1. DyNiSb (space group F-43m): r2SCAN meta-GGA 1D u_rms(Dy) at 0 K 0.031 Å, 1D u_rms(Ni) at 0 K 0.044 Å, 1D u_rms(Sb) at 0 K 0.033 Å
2. InAgTeS₄ (space group Imma): r²SCAN with spin–orbit coupling (remark: The undoped crystal's own electrons and holes change the coefficient by 10 μV/K or more up to 10¹⁸ per cm³ at 600 K and up to 10¹⁹ at 900 K, and the second set's often at heavier doping and lower temperature too. Those values, of which some even have their sign reversed, hang on the gap, and on giving electrons and holes the same relaxation time. r2SCAN usually makes a gap too narrow. HSE06 gives these bands a gap of 1.16 eV) intrinsic S at T = 600 K (DOS scattering model) -663 μV/K, intrinsic S at T = 900 K (DOS scattering model) -440 μV/K
3. HfSrGe₂O₇ (space group C2): r2SCAN meta-GGA elastic stiffness C44 70.4 GPa, elastic stiffness C55 81.3 GPa, elastic stiffness C66 50.0 GPa, elastic stiffness C15 -4.7 GPa, elastic stiffness C25 41.9 GPa, elastic stiffness C35 25.3 GPa
4. Ag2GeS3 (space group Imm2): r2SCAN meta-GGA energy above the convex hull 28 meV per atom, crystal binding energy relative to isolated atoms 3.35 eV atom⁻¹, density ρ 4.78 g/cm³ [expt.: Ag2GeS3 (orthorhombic, Cmc21): density = 4.828 g/cm³ (calculated from lattice parameters, X-ray)]
5. La2ZnSe4 (space group Fd-3m), at 300 K: r²SCAN+rVV10 cubic anharmonic force as a percentage of the harmonic force at classical thermal displacements 23, four-phonon percentage of the total scattering rate of heat-carrying phonons 18, 100 × κC/(κP + κC) 12
6. K₃Cu₃P₂ (potassium copper phosphide) (space group R-3m): r2SCAN meta-GGA 1D u_rms(K) at 0 K 0.067 Å, 1D u_rms(Cu) at 0 K 0.054 Å, 1D u_rms(P) at 0 K 0.056 Å
7. La₆BiO₁₂ (lanthanum bismuth oxide) (space group R-3): r2SCAN meta-GGA (remark: without LO-TO splitting) maximum zone-center phonon frequency (no LO-TO splitting) 563 1/cm
8. MnGe(SO4)3 (space group R3c): r²SCAN+U and HSE06 static dielectric constant ε0 6.6
9. CdMgSi₂P₄ (space group I-4), at a temperature of 600 K: r2SCAN meta-GGA median mean free path of heat-carrying phonons 120 nm, κ-weighted median phonon speed 3.1 km/s, median lifetime of heat-carrying phonons 31 ps
10. CuSr₂O₂Cl (space group R-3m): r2SCAN meta-GGA (remark: without LO-TO splitting) maximum zone-center phonon frequency (no LO-TO splitting) 648 1/cm
11. Ga₃AlSb₄ (gallium aluminum antimonide) (space group P-43m): r²SCAN+rVV10 dω_max/dP 7.2 cm-1/GPa, mode Grüneisen parameter γ(ω_max) 1.27, smallest Gruneisen parameter of phonon modes at 50 cm-1 and above -1.9, K 56 GPa
12. NiSiTe (space group Pca21): r2SCAN meta-GGA (remark: without LO-TO splitting) maximum zone-center phonon frequency (no LO-TO splitting) 332 1/cm